Computed values

Formula; Symmetry; Case; Theory; Remark; Result
PbCdBr2I2; C2/m; sheet, 1 layer; r²SCAN+rVV10; -; ionization potential 6.72 eV
Fr4ZnP2; R-3m; neutral Zn vacancy, 28-atom cell; DD-RSH-CAM; -; total spin magnetic moment of the cell 2 μB
CsHg2InSe4; I222, No. 23; As_Se, sublattice concentration 1/16; LDA; -; "total spin magnetic moment of the cell 1 μB; highest spin moment of any atom 0.849 μB"
YScNb3C4; Cm, No. 8; -; r²SCAN+SOC; doubtful: it includes the strain energy of another functional's geometry; energy of mixing ΔE_mix (reference states: Sc2Nb3C4 and Y2Nb3C4, both in space group C2/m) 11.25 meV/atom
Cs2CaClI3; Immm, No. 71; -; HSE06; -; theoretical minimum vertical band gap 5.091 eV
(10-10) Mn5Ni surface; P-62m, No. 189; film 14.8 angstroms in thickness; PBEsol; doubtful; net spin moment 0.49 μB/atom
Cu2Sn; P4/nmm, No. 129; -; mBEEF; doubtful; density of states within about 0.4 eV of the Fermi energy 0.305 states/eV per atom
Sn2PtS6; R-3; sheet, 1 layer; PET-OMat-S+D3(BJ) (machine-learned potential); -; cleaving energy 0.37 J m-2
(10-10) Li3LaAs2 surface; P-3m1, No. 164; film 7.5 angstroms in thickness; vdW-DF2; -; ionization potential 4.09 eV
Sr3Pd4Sn7; P-1, No. 2; neutral v_Sn (5-fold site), 28-atom supercell; r²SCAN; -; density of states within about 0.4 eV of the Fermi energy 0.424 states/eV per atom
Hf3S2Se2Te2; C2; -; r²SCAN+D3(BJ); -; mh* (harmonic average over directions) 0.282 m_e
HfZrCoNi; Amm2, No. 38; -; PET-OMat-S (machine-learned potential); without LO-TO splitting; highest-frequency Γ mode without LO–TO splitting 210 cm^-1